Calculated properties

In the lab, the (110) surface of InP (F-43m) shows a surface energy of 0.86 J/m² ((110) face, fracture surface energy). r2SCAN meta-GGA predicts that the (110) surface of zinc-blende indium phosphide [#216] (10.4 Å slab) (remark: doubtful: it includes the strain energy of another functional's geometry) has an E_surf of 0.73 J/m^2.
DFT (PBE) gives the (010) surface of NiAgAl2 [#12] (5.7 Å slab) an E_surf of 1.22 J/m^2.
DFT (PBEsol) gives the (11-20) surface of ferroelectric lithium tantalate [#161] (10.3 Å slab) an E_surf of 1.34 J/m^2.
PBE+D3(BJ) gives the (11-20) surface of In2AlSbAs2 [#156] (6.6 Å slab) (remark: doubtful: it includes the strain energy of another functional's geometry) an E_surf of 0.62 J/m^2.
DFT (PBEsol) predicts that the (010) surface of Zn3S2Se [Imm2] (17.3 Å film) has an E_surf of 0.54 J/m^2.
SevenNet-0 (machine-learned potential) gives the (010) surface of WMo [Cmmm] (11.1 Å film) an E_surf of 3.01 J/m^2.
r2SCAN+D3(BJ) gives the (11-20) surface of Sr2N (strontium subnitride) [#166] (9.5 Å slab) (remark: doubtful: it includes the strain energy of another functional's geometry) an E_surf of 0.78 J/m^2.
PET-OMat-S (machine-learned potential) gives the (100) surface of CuNiAl [I4mm] (7.4 Å film) an E_surf of 1.91 J/m^2.
DFT (PBE) predicts that the (001) surface of ZnS [P42/mnm] (7.6 Å film) (remark: doubtful: it includes the strain energy of another functional's geometry) has an E_surf of 0.53 J/m^2.
DFT (PBEsol) predicts that the (100) surface of NaLiGa2Te4 [#82] (16.9 Å slab) has an E_surf of 0.34 J/m^2.
RPBE gives the (100) surface of AgNiIn [#107] (4.7 Å slab) an E_surf of 0.89 J/m^2.
DFT (PBE) gives the (11-20) surface of L11 PtCu (5.5 Å slab) an E_surf of 1.87 J/m^2.
r2SCAN+rVV10 predicts that the (10-10) surface of Pb2SnSeTe2 [#164] (3.9 Å slab) has an E_surf of 0.63 J/m^2.
DFT (PBE) predicts that the (010) surface of NbW2 [#65] (4.5 Å slab) has an E_surf of 2.83 J/m^2.
PBE+D3 gives the (001) surface of KO4Cl [Pnma] (7.4 Å film) (remark: doubtful: it includes the strain energy of another functional's geometry) an E_surf of 0.23 J/m^2.
PET-MAD-S 1.6 (machine-learned potential) gives the (001) surface of alpha-molybdenum digermanide (8.5 Å slab) an E_surf of 2.52 J/m^2.
DFT (PBE) gives the (100) surface of PbCdTe2 [#31] (4.6 Å slab) an E_surf of 0.11 J/m^2.
PET-OMat-S (machine-learned potential) predicts that the (11-20) surface of BaSnF6 (barium hexafluorostannate) [#148] (3.8 Å slab) has an E_surf of 0.21 J/m^2.
MACE-MPA-0 (machine-learned potential) gives the (010) surface of AlNbO4 [Cmmm] (6.6 Å film) an E_surf of 0.32 J/m^2.
TPSS predicts that the (100) surface of ZrTiO4 (zirconium titanate) [#51] (7.8 Å slab) (remark: doubtful: it includes the strain energy of another functional's geometry) has an E_surf of 0.71 J/m^2.
PET-OMAD-S (machine-learned potential) gives the (010) surface of In3GaAs4 [Cm] (4.2 Å film) an E_surf of 0.47 J/m^2.
SevenNet-l3i5 (machine-learned potential) gives the (110) surface of MgSc2Al [#225] (7.3 Å slab) an E_surf of 0.95 J/m^2.
When CeO2 (Fm-3m) is measured, the mean surface energy is 0.86 J/m² (surface enthalpy, hydrated surface, averaged over facets, calorimetry on nanoparticles). PBE+D3(BJ) gives the (111) surface of fluorite ceria (6.3 Å slab) an E_surf of 1.00 J/m^2.
DFT (PBE) gives the (010) surface of orthorhombic KCNS (6.6 Å slab) (remark: doubtful: it includes the strain energy of another functional's geometry) an E_surf of 0.14 J/m^2.